Within PET-MAD-S 1.6 (machine-learned potential), Al<sub>2</sub>GaIn<sub>3</sub>P<sub>2</sub>As<sub>4</sub> (Pm, #6) is found to have a polycrystalline shear modulus in the Voigt-Reuss-Hill approximation of 33.53 GPa, an E<sub>VRH</sub> of 85.71 GPa, a maximum zone-centre vibrational frequency of the computational cell of 410.2 1/cm and an energy relative to the composition-weighted average of Ga<sub>2</sub>AlPAs<sub>2</sub> and In<sub>2</sub>AlPAs<sub>2</sub> in their Pm forms of 7.334 meV/atom. SnTiMg<sub>2</sub>O<sub>6</sub> (R3, #146) was studied in MACE-MPA-0 (machine-learned potential), where its polycrystalline shear modulus in the Voigt-Reuss-Hill approximation equals 75.29 GPa, its E<sub>VRH</sub> equals 194.1 GPa, its maximum zone-centre vibrational frequency of the computational cell equals 661.1 1/cm, its energy relative to the composition-weighted average of MgSnO<sub>3</sub> and MgTiO<sub>3</sub> in their R-3 forms equals 33.43 meV/atom, its Poisson's ratio (Hill) equals 0.289 and its speed of sound (longitudinal, polycrystalline) equals 7.420 km s⁻¹. SnSiGeO<sub>6</sub> (P1, #1) was studied in GGA-PBE, where its polycrystalline shear modulus in the Voigt-Reuss-Hill approximation equals 20.13 GPa, its E<sub>VRH</sub> equals 49.43 GPa, its maximum zone-centre vibrational frequency of the computational cell equals 969.4 1/cm, its energy relative to the composition-weighted average of SnGe<sub>2</sub>O<sub>6</sub> and SnSi<sub>2</sub>O<sub>6</sub> in their C2 forms equals 5.133 meV/atom, its Poisson's ratio (Hill) equals 0.228 and its speed of sound (longitudinal, polycrystalline) equals 3.864 km s⁻¹. SnPb5S4Se2 (Cmmm) was studied in GGA-PBEsol, where its polycrystalline shear modulus in the Voigt-Reuss-Hill approximation equals 30.71 GPa, its E<sub>VRH</sub> equals 78.35 GPa, its maximum zone-centre vibrational frequency of the computational cell equals 193.7 1/cm, its energy relative to the composition-weighted average of Pb<sub>3</sub>S<sub>2</sub>Se and Sn<sub>3</sub>S<sub>2</sub>Se in their I4/mmm forms equals -1.973 meV/atom, its Poisson's ratio (Hill) equals 0.276 and its speed of sound (longitudinal, polycrystalline) equals 3.611 km s⁻¹. In2PSb (R-3m) was studied in SevenNet-l3i5 (machine-learned potential), where its polycrystalline shear modulus in the Voigt-Reuss-Hill approximation equals 17.71 GPa, its E<sub>VRH</sub> equals 48.33 GPa, its elastic stiffness constant C<sub>11</sub> equals 82.85 GPa, its elastic stiffness constant C<sub>12</sub> equals 43.54 GPa, its elastic stiffness constant C<sub>13</sub> equals 51.05 GPa and its elastic stiffness constant C<sub>33</sub> equals 77.27 GPa. Within PET-OMat-S (machine-learned potential), WGeSi (I4mm) is found to have a polycrystalline shear modulus in the Voigt-Reuss-Hill approximation of 138.2 GPa, an E<sub>VRH</sub> of 333.1 GPa, an elastic stiffness constant C<sub>11</sub> of 325.9 GPa, an elastic stiffness constant C<sub>12</sub> of 136.8 GPa, an elastic stiffness constant C<sub>13</sub> of 91.95 GPa and an elastic stiffness constant C<sub>33</sub> of 403.9 GPa. Within PET-OMat-S (machine-learned potential), GaCo<sub>4</sub>Be<sub>2</sub>Ge (R-3m, #166) is found to have a polycrystalline shear modulus in the Voigt-Reuss-Hill approximation of 98.88 GPa, an E<sub>VRH</sub> of 254.6 GPa, an elastic stiffness constant C<sub>11</sub> of 344.3 GPa, an elastic stiffness constant C<sub>12</sub> of 135.2 GPa, an elastic stiffness constant C<sub>13</sub> of 118.5 GPa and an elastic stiffness constant C<sub>33</sub> of 360.9 GPa. Within SevenNet-l3i5 (machine-learned potential), GaIn<sub>2</sub>ScO<sub>6</sub> (R3, #146) is found to have a polycrystalline shear modulus in the Voigt-Reuss-Hill approximation of 65.08 GPa, an E<sub>VRH</sub> of 172.8 GPa, an elastic stiffness constant C<sub>11</sub> of 279.3 GPa, an elastic stiffness constant C<sub>12</sub> of 148.0 GPa, an elastic stiffness constant C<sub>13</sub> of 109.7 GPa and an elastic stiffness constant C<sub>33</sub> of 227.7 GPa. NiCo<sub>5</sub>FePt (Immm, #71) was studied in PET-OMat-S (machine-learned potential), where its polycrystalline shear modulus in the Voigt-Reuss-Hill approximation equals 89.68 GPa, its E<sub>VRH</sub> equals 232.1 GPa, its maximum zone-centre vibrational frequency of the computational cell equals 272.8 1/cm and its energy relative to the composition-weighted average of PtFeNi<sub>6</sub> and PtFeCo<sub>6</sub> in their Fm-3m forms equals -2.776 meV/atom. HfWC (P3m1) was studied in PET-OMat-S (machine-learned potential), where its polycrystalline shear modulus in the Voigt-Reuss-Hill approximation equals 106.3 GPa, its E<sub>VRH</sub> equals 274.6 GPa, its elastic stiffness constant C<sub>11</sub> equals 399.2 GPa, its elastic stiffness constant C<sub>12</sub> equals 117.8 GPa, its elastic stiffness constant C<sub>13</sub> equals 136.0 GPa and its elastic stiffness constant C<sub>33</sub> equals 396.7 GPa. GaLiSeS (Cm, #8) was studied in PBE+D3, where its polycrystalline shear modulus in the Voigt-Reuss-Hill approximation equals 17.75 GPa, its E<sub>VRH</sub> equals 46.69 GPa, its maximum zone-centre vibrational frequency of the computational cell equals 502.5 1/cm, its Poisson's ratio (Hill) equals 0.315, its speed of sound (longitudinal, polycrystalline) equals 4.248 km s⁻¹ and its speed of sound (shear waves, polycrystal) equals 2.206 km s⁻¹. BiSbTe<sub>3</sub> (P2/m, #10) was studied in SevenNet-l3i5+D3(BJ) (machine-learned potential), where its polycrystalline shear modulus in the Voigt-Reuss-Hill approximation equals 16.09 GPa, its E<sub>VRH</sub> equals 42.24 GPa and its Poisson's ratio (Hill) equals 0.313.